DFT results

Formula	Symmetry	Functional	Photon energy at which the absorption coefficient reaches 10 μm⁻¹ [eV]	Power reflection coefficient at 589 nm [%]	Refractive index at a wavelength of 589 nm	k at 589 nm	Refractive index at a wavelength of 193 nm	k at 193 nm
La₂W₃O₁₂	C2/c, monoclinic	HSE06	5.529	11.40	2.020	0.000	2.736	0.878
LaSbO4	C2/c	r²SCAN	4.404	12.10	2.066	0.000	2.339	0.661